First-principles data

Fe₇Pd (Im3̄m); PBEsol+DMFT; largest lasting magnetic moment of any d shell in the paramagnetic regime 2.318 Bohr magnetons; maximum equal-time d-shell moment 2.631 Bohr magnetons
Sr2MnZnO2Te2 (Cm); PBEsol+DMFT; largest lasting magnetic moment of any d shell in the paramagnetic regime 4.749 Bohr magnetons; maximum equal-time d-shell moment 4.776 Bohr magnetons
NbPt (Pmma); PBEsol+DMFT; largest lasting magnetic moment of any d shell in the paramagnetic regime 0.145 Bohr magnetons; maximum equal-time d-shell moment 1.743 Bohr magnetons; quasi-particle mass in units of the bare band mass 1.124
Mn₂FeIn (F4̄3m), on the lattice of Mn2FeAl; PBEsol+DMFT; largest lasting magnetic moment of any d shell in the paramagnetic regime 3.149 Bohr magnetons; maximum equal-time d-shell moment 3.405 Bohr magnetons
MgLaNi₂As₂ (P3̄m1); PBEsol+DMFT; largest lasting magnetic moment of any d shell in the paramagnetic regime 0.077 Bohr magnetons; maximum equal-time d-shell moment 0.940 Bohr magnetons; quasi-particle mass in units of the bare band mass 1.256
rhombohedral FeF3 (R-3c); PBEsol+DMFT (remark: not the ground state); largest lasting magnetic moment of any d shell in the paramagnetic regime 4.799 Bohr magnetons; maximum equal-time d-shell moment 4.818 Bohr magnetons
beta-MoB (Cmcm); PBEsol+DMFT; largest lasting magnetic moment of any d shell in the paramagnetic regime 0.065 Bohr magnetons; maximum equal-time d-shell moment 1.718 Bohr magnetons; quasi-particle mass in units of the bare band mass 1.089
Ta₂AgPdAl₂ (C2/m), on the lattice of Ta2CuPdAl2; PBEsol+DMFT; largest lasting magnetic moment of any d shell in the paramagnetic regime 0.030 Bohr magnetons; maximum equal-time d-shell moment 0.778 Bohr magnetons; quasi-particle mass in units of the bare band mass 1.007
Ti₂AuB₂ (Cmmm); PBEsol+DMFT; largest lasting magnetic moment of any d shell in the paramagnetic regime 0.092 Bohr magnetons; maximum equal-time d-shell moment 1.591 Bohr magnetons; quasi-particle mass in units of the bare band mass 1.113
RuAu₃ (Pm3̄m); PBEsol+DMFT; largest lasting magnetic moment of any d shell in the paramagnetic regime 0.882 Bohr magnetons; maximum equal-time d-shell moment 1.748 Bohr magnetons; quasi-particle mass in units of the bare band mass 1.593
TiAuIn2 (P4/mmm); PBEsol+DMFT; largest lasting magnetic moment of any d shell in the paramagnetic regime 0.254 Bohr magnetons; maximum equal-time d-shell moment 1.713 Bohr magnetons; quasi-particle mass in units of the bare band mass 1.234
CsVS₂ (C2/c), on the lattice of CsVSe2; PBEsol+DMFT; largest lasting magnetic moment of any d shell in the paramagnetic regime 1.333 Bohr magnetons; maximum equal-time d-shell moment 2.140 Bohr magnetons; quasi-particle mass in units of the bare band mass 3.176
TiSiC₂ (R3m), -1% uniaxial strain along [0001]; PBEsol+DMFT; largest lasting magnetic moment of any d shell in the paramagnetic regime 0.000 Bohr magnetons; maximum equal-time d-shell moment 1.463 Bohr magnetons
LiNbO3-type MgTiO₃ (R3c), -1% uniaxial strain along [0001]; PBEsol+DMFT; largest lasting magnetic moment of any d shell in the paramagnetic regime 0.031 Bohr magnetons; maximum equal-time d-shell moment 1.169 Bohr magnetons
CrNiAuPd (Pmmm); PBEsol+DMFT; largest lasting magnetic moment of any d shell in the paramagnetic regime 4.143 Bohr magnetons; maximum equal-time d-shell moment 4.260 Bohr magnetons
PdTeBr₂ (P2₁/m); PBEsol+DMFT; largest lasting magnetic moment of any d shell in the paramagnetic regime 0.020 Bohr magnetons; maximum equal-time d-shell moment 0.751 Bohr magnetons
TiGaSi (Cmcm), -2.4% biaxial strain in the (001) plane; PBEsol+DMFT; largest lasting magnetic moment of any d shell in the paramagnetic regime 0.110 Bohr magnetons; maximum equal-time d-shell moment 1.635 Bohr magnetons; quasi-particle mass in units of the bare band mass 1.119
HfRuRhIn (F-43m); PBEsol+DMFT; largest lasting magnetic moment of any d shell in the paramagnetic regime 0.000 Bohr magnetons; maximum equal-time d-shell moment 1.436 Bohr magnetons; quasi-particle mass in units of the bare band mass 1.109
PdPt₂Te₃Se₃ (R3); PBEsol+DMFT; largest lasting magnetic moment of any d shell in the paramagnetic regime 0.048 Bohr magnetons; maximum equal-time d-shell moment 0.868 Bohr magnetons; quasi-particle mass in units of the bare band mass 1.016
Co₇Ag (Fm3̄m), on the lattice of Co7Cu; PBEsol+DMFT; largest lasting magnetic moment of any d shell in the paramagnetic regime 0.865 Bohr magnetons; maximum equal-time d-shell moment 1.634 Bohr magnetons; quasi-particle mass in units of the bare band mass 2.536
MgYRh₄ (F4̄3m); PBEsol+DMFT; largest lasting magnetic moment of any d shell in the paramagnetic regime 0.082 Bohr magnetons; maximum equal-time d-shell moment 1.223 Bohr magnetons; quasi-particle mass in units of the bare band mass 1.184
FeCo4Ga3 (P4/mmm); PBEsol+DMFT; largest lasting magnetic moment of any d shell in the paramagnetic regime 2.521 Bohr magnetons; maximum equal-time d-shell moment 2.745 Bohr magnetons
marcasite-type RuN₂, +4.5% uniaxial strain along [001]; PBEsol+DMFT; largest lasting magnetic moment of any d shell in the paramagnetic regime 0.167 Bohr magnetons; maximum equal-time d-shell moment 1.470 Bohr magnetons; quasi-particle mass in units of the bare band mass 1.217
CuAu-type NiPt; PBEsol+DMFT; largest lasting magnetic moment of any d shell in the paramagnetic regime 0.331 Bohr magnetons; maximum equal-time d-shell moment 1.068 Bohr magnetons; quasi-particle mass in units of the bare band mass 1.635